DFT results

compound; space group; case; theory; remark; result; experimental value
Cd3STe2; Imm2, #44; biaxial ε∥ = -1%, (001) plane; WC; -; "mh* (harmonic average over directions) 0.158 m0; strain energy 0.730 meV/atom; mean in-plane stress (negative in compression) -0.383 GPa"; -
Ga2BPAs2; Imm2, #44; biaxial ε∥ = +2%, (001) plane; r²SCAN+D3(BJ); -; "mh* (harmonic average over directions) 0.187 m0; strain energy 7.694 meV/atom; mean in-plane stress (negative in compression) 3.267 GPa"; -
Ca2PbBr6; P-31m; -; PBEsol+D3(BJ); -; "mh* (harmonic average over directions) 0.784 m0; Hill shear modulus 10.46 GPa; E_VRH 27.25 GPa; second-order elastic constant C11 42.43 GPa; second-order elastic constant C12 14.09 GPa"; -
CdHgZn3Se5; Imm2; +3% biaxial strain in the (001) plane, other dimensions held; mBJ; -; mh* (harmonic average over directions) 0.402 m0; -
SnS; P2_1/m, #11; biaxial ε∥ = +1%, (001) plane; rSCAN; -; mh* (harmonic average over directions) 0.184 m0; unstrained SnS (orthorhombic, Pnma): hole mass 0.95 m_e (density-of-states)
C6H22Br4N2Sn; P-1, #2; at a pressure of 3 GPa; r²SCAN+D3(BJ); -; mh* (harmonic average over directions) 2.286 m0; -
InAsS4; I-4, #82; -; SCAN+rVV10; -; mh* (harmonic average over directions) 0.901 m0; -
TiSSe; I2_12_12_1, #24; -; LDA; -; mh* (harmonic average over directions) 0.661 m0; -
Ag2AlBO4; I-4, #82; -; AK13; doubtful; mh* (harmonic average over directions) 3.338 m0; -
C10H10Cl2ZnN6O2; P-1; -; r²SCAN+D3(BJ); -; mh* (harmonic average over directions) 1.653 m0; -
C14H8S2; P2_1/c, #14; in the unit cell of C14H8Se2; r²SCAN+D3(BJ); doubtful; mh* (harmonic average over directions) 3.037 m0; -
C2N2S2Se; Pnma, #62; at a pressure of 0.5 GPa; LDA; -; mh* (harmonic average over directions) 2.156 m0; -
C10H7N3; P-1, #2; biaxial ε∥ = -1.2%, (010) plane; r²SCAN+D3(BJ); doubtful; mh* (harmonic average over directions) 8.706 m0; -
Li2SnGeS4; Cm, #8; -; PBEsol; doubtful; mh* (harmonic average over directions) 0.795 m0; -
Pb3O4; Pbam, #55; -; r²SCAN+rVV10; -; mh* (harmonic average over directions) 0.448 m0; -
MgHfPb2O6; F-43m; -; r²SCAN+rVV10; doubtful; mh* (harmonic average over directions) 1.639 m0; -
YVO4; I4_1/amd, #141; biaxial ε∥ = +1%, (100) plane; r2SCAN; -; "mh* (harmonic average over directions) 4.174 m0; strain energy 2.454 meV/atom; mean in-plane stress (negative in compression) 3.170 GPa"; -
Na2BaSrB2O6; Cm, #8; under biaxial strain of +2% in the (100) plane, other dimensions fixed; PBEsol; -; "mh* (harmonic average over directions) 2.352 m0; strain energy 4.627 meV/atom; mean in-plane stress (negative in compression) 3.125 GPa"; -
RbY2TlSe4; P-6m2, #187; -; WC; -; mh* (harmonic average over directions) 0.618 m0; -
Ge4SSe3; Pm; +2% uniaxial strain along [010]; mBJ; doubtful; mh* (harmonic average over directions) 1.389 m0; -
BaSrCl4; P4/mmm, #123; -; PBEsol; doubtful; mh* (harmonic average over directions) 1.078 m0; -
CsBiS2; R3m; -; LDA; -; "mh* (harmonic average over directions) 1.227 m0; Hill shear modulus 23.29 GPa; E_VRH 59.75 GPa; second-order elastic constant C11 70.92 GPa; second-order elastic constant C12 29.82 GPa"; -
CdHgZn2Te4; Pm, #6; -; LMBJ; -; mh* (harmonic average over directions) 0.294 m0; -
Hg4Se3S; P-1; -; LDA; -; mh* (harmonic average over directions) 0.685 m0; -